{"compound": "DyVO3", "space_group": "P21/c", "method": "r2SCAN+U", "total magnetization excluding 4f moments [μB per formula unit]": 0.00}